Simulation summary

Crystal  Case  Method  Remark  Gibbs energy rise at 25 °C (between the two points that set ωB97M-V's barrier) [kJ/mol]
aqueous cleavage of the Si-Ge bond of Si(OH)2-Ge on an edge of a ten-atom cage cut from silicon and capped with H, as on a (100) face, with Si elsewhere (a cluster model of SiGe) by OH⁻  extra explicit waters: 3, etchant: 1 M, mechanism: associative  B3LYP-D4/C-PCM  this method missed its lab check; ωB97M-V's barriers for Ge and SiGe are far above those from measured etch rates  74.0
Ge-O hydrolysis step in acidic wet etching of GeO2 (modeled by the Ge(OH)3-OGe(OH)3 cluster) with aqueous H3O⁺  extra explicit waters: 6, etchant: 1 M, mechanism: associative  B3LYP-D4/C-PCM  this method missed its lab check; probably too high, as the hydronium must stay beside the bond  33.4
the aqueous cleavage of the Ge-Si bond of Ge(SiH3)(OH)2-SiH3 (a cluster model of SiGe) by water  1 further explicit water, in pure water, direct path with no adduct  B3LYP-D4/C-PCM  this method missed its lab check; ωB97M-V's barriers for Ge and SiGe are far above those from measured etch rates  181.0
aqueous Si–N bond cleavage in Si(NHSiH3)(NH2)2-NH2 (Si3N4 cluster model) by H2O with the assistance of NH3  extra explicit waters: 3, etchant: 1 M, mechanism: associative  B3LYP-D4/C-PCM  this method missed its lab check; ωB97M-V's Si-N barriers are far below those from measured etch rates  74.7
Nb–N bond scission by HF(aq) in the NbO(OH)2-NHNbO(OH)2 cluster model of an oxidized Nb nitride surface  3 extra explicit H2O, [etchant] = 1 M, incoming ligand coordinates to the metal first  B3LYP-D4/C-PCM  this method missed its lab check; the metal has fewer neighbors than in many solids, so may react far more easily than its film; the metal may hold too few waters; ωB97M-V's barriers on metals are below measured ones; forms with a further bridge, which can be much lower, were left out  26.0
the aqueous cleavage of the Si-O bond of Si(OH)3-OSO2OH (a cluster model of SiO2 in sulfuric acid) by H3PO4 with H3O⁺  3 further explicit waters, etchant at 1 mol/L, its parts already together, associative path  B3LYP-D4/C-PCM  this method missed its lab check  51.4
Si-O scission of Si(CH2CH2CF3)(OH)2-OSiH3 by OH⁻ in water, modelling a low-k film or a silane-derived monolayer  extra explicit waters: 3, etchant: 1 M, mechanism: associative  B3LYP-D4/C-PCM  this method missed its lab check  67.0
the aqueous cleavage of the Si-O bond of Si(OH)2F-OSi(OH)3 (a cluster model of SiO2) by H3PO4  6 further explicit waters, etchant at 1 mol/L, associative path  B3LYP-D4/C-PCM  this method missed its lab check  38.4
aqueous-phase scission of the silicon–oxygen bond in Si(OSiH3)(OH)2-OSiH3 (a molecular model for SiO2) by the F⁻ ion  extra explicit waters: 6, etchant: 1 M, mechanism: associative  B3LYP-D4/C-PCM  this method missed its lab check  62.1
Ga-As bond oxidation in an aqueous medium with Br2 as the oxidizing agent (GaAs represented by a GaCl2(H2O)-AsH2 cluster)  extra explicit H2O: 3, etchant: 1 mol/L, reaction type: multistep oxidation  B3LYP-D4/C-PCM  this method missed its lab check; the metal has fewer neighbors than in many solids, so may react far more easily than its film; the metal may hold too few waters; ωB97M-V's barriers on metals are below measured ones  7.1
B-O bond-breaking reaction in wet etching of borosilicate glass (modeled as a B(OH)2-OSi(OH)3 cluster) by aqueous HF2⁻  extra explicit waters: 6, etchant: 1 M, mechanism: associative  B3LYP-D4/C-PCM  this method missed its lab check  17.3
H2O2 oxidation of the Si-Si bond in Si(OH)3-Si(OH)3, a cluster model of silicon, in water  extra explicit H2O: 3, etchant: 1 mol/L, reaction type: multistep oxidation  B3LYP-D4/C-PCM  this method missed its lab check  73.6
aqueous-phase scission of the germanium–silicon bond in Ge(OH)F2-SiH3 (a molecular model for SiGe) by the F⁻ ion  extra explicit waters: 3, etchant: 1 M, mechanism: associative  B3LYP-D4/C-PCM  this method missed its lab check; ωB97M-V's barriers for Ge and SiGe are far above those from measured etch rates  177.4
reaction of HF with GeH(SiH3)2–OH (model compound for SiGe) that cleaves the Ge–O linkage in aqueous solution  extra explicit waters: 3, etchant: 1 M, mechanism: associative  B3LYP-D4/C-PCM  this method missed its lab check  60.5
aqueous cleavage of the Si-N bond of Si(OPO(OH)2)(OH)2-NHSiH3 (a cluster model of nitride in phosphoric acid) by HF with H3PO4  3 additional explicit water molecules, 1 M preassociated etchant, associative pathway  B3LYP-D4/C-PCM  this method missed its lab check; ωB97M-V's Si-N barriers are far below those from measured etch rates  50.5